Simulation summary

| Crystal | Space group | Method | Computed widest gap near the Fermi level [eV] | Computed gap between filled and empty levels [eV] |
|---|---|---|---|---|
| Sn2CdMgO6 | R3 | HSEsol | 3.349 | 3.349 |